Ti$_{2}$BaO$_{5}$ in No. 5
functional: DFT-r2SCAN
magnetic moment per atom: 0.00 Bohr magnetons per atom

ZrWO5 in C2/c
functional: DFT-HSE06
magnetic moment per atom: 0.00 Bohr magnetons per atom

TaRh in P4/mmm
functional: DFT-r2SCAN
magnetic moment per atom: 0.00 Bohr magnetons per atom

SbB$_{3}$O$_{6}$ in No. 5
functional: r2SCAN+rVV10
magnetic moment per atom: 0.00 Bohr magnetons per atom

Heusler Pd2MnAl in Fm-3m
functional: DFT-r2SCAN
remark: the magnetic order is undecided
magnetic moment per atom: 1.09 Bohr magnetons per atom

PbZr$_{3}$C in No. 221
functional: r2SCAN+rVV10
magnetic moment per atom: 0.00 Bohr magnetons per atom

Zr$_{4}$ON$_{3}$ in No. 65
functional: DFT-r2SCAN
magnetic moment per atom: 0.00 Bohr magnetons per atom

GeSiO$_{4}$ in No. 63
functional: DFT-HSE06
magnetic moment per atom: 0.00 Bohr magnetons per atom

Ga$_{2}$Pd$_{9}$Ta in No. 123
functional: DFT-r2SCAN
magnetic moment per atom: 0.00 Bohr magnetons per atom

NiZnF$_{6}$ in No. 148
functional: DFT-r2SCAN
magnetic moment per atom: 0.00 Bohr magnetons per atom

Mg$_{2}$Ge$_{3}$O$_{8}$ in No. 212
functional: DFT-HSE06
magnetic moment per atom: 0.00 Bohr magnetons per atom

Cd$_{4}$Ag$_{8}$Si$_{4}$Te$_{7}$Se$_{8}$S in No. 1
functional: r2SCAN+rVV10
magnetic moment per atom: 0.00 Bohr magnetons per atom

AuLa$_{3}$N in No. 62
functional: DFT-r2SCAN
magnetic moment per atom: 0.00 Bohr magnetons per atom

Bi$_{12}$PbO$_{20}$ sillenite
functional: DFT-r2SCAN
magnetic moment per atom: 0.00 Bohr magnetons per atom

BiY$_{3}$S$_{6}$ in No. 11
functional: DFT-r2SCAN
magnetic moment per atom: 0.00 Bohr magnetons per atom

AuSO$_{3}$Cl in No. 2
functional: r2SCAN+rVV10
magnetic moment per atom: 0.00 Bohr magnetons per atom

Zn$_{3}$Au$_{9}$Pr in No. 12
functional: DFT-r2SCAN
remark: 4f moments left out
magnetic moment per atom: 0.00 Bohr magnetons per atom

CaSr$_{15}$Ge$_{16}$O$_{48}$ in No. 225
functional: r2SCANh
magnetic moment per atom: 0.00 Bohr magnetons per atom

RhFeMn$_{2}$ in No. 216
functional: DFT-r2SCAN
magnetic moment per atom: 0.72 Bohr magnetons per atom

Cr$_{3}$KO$_{8}$ in No. 12
functional: DFT-HSE06
magnetic moment per atom: 0.00 Bohr magnetons per atom

ZnNdAsO in No. 129
functional: r2SCAN+rVV10
remark: 4f moments left out
magnetic moment per atom: 0.00 Bohr magnetons per atom

LaYO$_{4}$ in No. 8
functional: DFT-r2SCAN
magnetic moment per atom: 0.00 Bohr magnetons per atom

Sc4SeS5 in Cm
functional: DFT-r2SCAN
magnetic moment per atom: 0.00 Bohr magnetons per atom

Ga$_{4}$GeS$_{4}$ in No. 205
functional: DFT-r2SCAN
magnetic moment per atom: 0.00 Bohr magnetons per atom

Bi$_{6}$In$_{2}$Ba$_{5}$ in No. 55
functional: r2SCAN+rVV10
magnetic moment per atom: 0.00 Bohr magnetons per atom

SnAl$_{5}$Ca$_{5}$ in No. 187
functional: DFT-r2SCAN
magnetic moment per atom: 0.00 Bohr magnetons per atom

Bi$_{2}$CdSr in No. 129
functional: r2SCAN+rVV10
magnetic moment per atom: 0.00 Bohr magnetons per atom

FeBe$_{15}$O$_{16}$ in No. 8
functional: PBE0
remark: the magnetic order is undecided
magnetic moment per atom: 0.12 Bohr magnetons per atom

Ba5Ti2N6 in P-1
functional: DFT-HSE06
magnetic moment per atom: 0.00 Bohr magnetons per atom

ScNaTe$_{2}$ in No. 166
functional: r2SCAN+rVV10
magnetic moment per atom: 0.00 Bohr magnetons per atom

SnZr$_{3}$O$_{8}$ in No. 3
functional: DFT-r2SCAN
magnetic moment per atom: 0.00 Bohr magnetons per atom

ScC in I4/mmm
functional: DFT-r2SCAN
magnetic moment per atom: 0.00 Bohr magnetons per atom